Al<sub>i</sub> in Al1 Pd1 in P2<sub>1</sub>3 was studied in r2SCAN (remark: this method missed its lab check on diffusion in compounds; its lowest form is Al on Pd's site plus Pd interstitial), where its E<sub>sp</sub> − E<sub>unrec</sub>, saddle point minus unreconstructed defect equals 0.13 eV.